Calculated properties

DFT (PBEsol) gives the band of the Si-O stretch of OH bonded to Si (one mode per cell) at the reacting site after the step O-H* + Hf(NEt2)4 → O-Hf(NEt2)3* + HNEt2 on α-cristobalite SiO2(101) slab bearing 4.9 single silanols (≡Si-OH) per square nanometer of surface (1.6 nm² cell) (remark: not checked against measurements; the product may have lower forms) an IR intensity per cell with the field normal to the surface of 31 km/mol. r2SCAN meta-GGA predicts that a Mo atom (bonded to 1 O at 2.08 Å, 1 H at 2.13 Å and 6 Mo at 2.58 to 3.20 Å; bonded to the added H; in the electrode's outer plane) at H on O's site (1.0 Å outside the electrode's outer plane) in a stack of Mo(110)/a-Al2O3/Mo(110) stack with 6.2 extra O atoms per nm² (remark: one small model of the interface; the stack has a lower, rebuilt form) has a ground-state net Bader charge on the molybdenum atom of 0.37 e. r2SCAN+rVV10 predicts that the Ruddlesden–Popper (RP) compound Ca4Ti3O10 ((001) film at +2% biaxial strain, space group Pc) (remark: not checked against measurements; the Ruddlesden-Popper cell can't hold tilts that may lower it) has a strain energy referenced to the fully relaxed, stress-free cell of 119.6 meV per formula unit and an avg. in-plane stress (tensile +, compressive −) of 4.1 GPa. PBE0-D3(BJ)/SMD//B3LYP-D4 predicts that the aqueous oxidation of the Si-Sb bond of Si(OH)3-SbH2 (a cluster model of antimony-doped silicon) by peracetic acid (3 further explicit waters, etchant at 1 mol/L, one-step oxidation) (remark: this method missed its lab check) has a Gibbs free energy of the reactant complex relative to the separated reactants at 25 °C of 17.8 kJ mol⁻¹, a Gibbs energy of the transition state relative to the separated reactants (Si-O forms, Sb-O forms, Si-Sb breaks, O-O breaks and H transfer, 25 °C) of 71.1 kJ mol⁻¹ and a relative Gibbs energy of the post-reaction complex (25 °C, separated reactants as zero) of -406.0 kJ mol⁻¹.